Computed values

Within PET-OMat-S (machine-learned potential), Lu3RuGa2Zn3 [P-62m] (remark: without LO-TO splitting) is found to have a highest optical phonon frequency at Γ of 189 1/cm. Ge1 Sc6 Se2 Te3 [C2/m] was studied in MACE-MPA-0 (machine-learned potential) (remark: without LO-TO splitting), where its highest optical phonon frequency at Γ equals 231 1/cm. Within MACE-MPA-0 (machine-learned potential), Ca2 Pt2 Zn1 [Immm] (remark: without LO-TO splitting) is found to have a highest optical phonon frequency at Γ of 192 1/cm. CoAu4Cu3 [Pmmm] was studied in PBEsol (remark: without LO-TO splitting), where its highest optical phonon frequency at Γ equals 209 1/cm. H6 Sr2 Zn1 [I4/mmm] was studied in PET-MAD-S 1.6 (machine-learned potential) (remark: without LO-TO splitting), where its highest optical phonon frequency at Γ equals 1435 1/cm. Within PBEsol, Al2 Au3 Ca2 Pd1 [P3m1] (remark: without LO-TO splitting) is found to have a highest optical phonon frequency at Γ of 270 1/cm. Within PET-OMat-S (machine-learned potential), Np1 Pt1 [Cmcm] (+2% biaxial strain in the (001) plane) (remark: without LO-TO splitting) is found to have a highest optical phonon frequency at Γ of 120 1/cm. Within MEAM (force field), Mn2Fe5Co [P3m1] (remark: without LO-TO splitting) is found to have a highest optical phonon frequency at Γ of 274 1/cm. Within PET-OMat-S (machine-learned potential), Al1 Cu1 Se4 Sn1 [Imma] (remark: without LO-TO splitting) is found to have a highest optical phonon frequency at Γ of 308 1/cm. Co1 Ir1 Lu2 [P4/mmm] was studied in PET-OMat-S (machine-learned potential) (remark: without LO-TO splitting), where its highest optical phonon frequency at Γ equals 162 1/cm. Within SevenNet-l3i5 (machine-learned potential), Cr1 N4 Ti1 Zr2 [Imma] (remark: without LO-TO splitting) is found to have a highest optical phonon frequency at Γ of 533 1/cm. Hg1 K1 Sb1 Sr1 [P-43m] was studied in PBEsol (remark: without LO-TO splitting), where its highest optical phonon frequency at Γ equals 146 1/cm.